First-principles data

1. Sr2Bi2O2S3 in C2/m, N_S, 4i site at (0.37, 0, 0.29): r2SCAN with HSE06 band edges unpaired electrons (charge 0) 1, unpaired electrons (charge -1) 0.00
2. MgTeO4(001) surface in P2/c, O-terminated, with O and MgTe beneath: DFT-r2SCAN calculated gap at face 1.80 eV
3. Zr0.25Sc0.75Ge2 in Cmcm, random alloy: DFT-r2SCAN volume 18.3 Å³/atom
4. Zr6CO in P-31c, (0001) surface, ending in half a plane of O over 3 Zr: DFT-r2SCAN surface energy 1.76 J/m2